DFT results

| Formula | Symmetry | Case | Method | Remark | Result |
|---|---|---|---|---|---|
| the gas-phase addition WOF4 + SiH4 → W(SiH3)(OH)F4 | - | - | ωB97X-D3(BJ) | - | Hirshfeld (stockholder) charge of tungsten in the product 0.79 e |
| amorphous InGaZnO_x (In/Ga/Zn molar ratio 3/1/2) | - | O atom (bonded to 3 In and 1 Zn; 2.66 Å from the defect) at an O vacancy (charge +2; the missing O was bonded to 2 In and 2 Zn; nearest metals Zn at 2.1 Å, In at 2.4 Å, In at 2.5 Å, Zn at 2.5 Å and In at 3.2 Å) | r2SCAN meta-GGA | such values missed their lab check; a learned potential made the glass | ¹⁷O quadrupole coupling constant (C_Q) -3.23 MHz; EFG asymmetry parameter η 0.24 |
| diamond cubic silicon | Fd-3m, no. 227 | interstitial vanadium, charge +1, spin 2, about D2d symmetry | PBEsol on HSE06 geometries | the ground state is unsure; not a gapped ground state in this method | integrated spin density summed over all Si sites 1.97 electrons; integrated spin density summed over all V sites 2.03 electrons |
| host O atom near the interface of a-SiO$_2$ on a-InGaZnO$_4$ (model 2) | - | 2.9 Å into the amorphous SiO2 from interface 1, total charge +1, reaction: O-H → H on another O, sought towards the channel's middle | r2SCAN meta-GGA | one path at one site in one model; may include a change elsewhere in the stack; not checked against measurements | reaction energy -2.21 eV |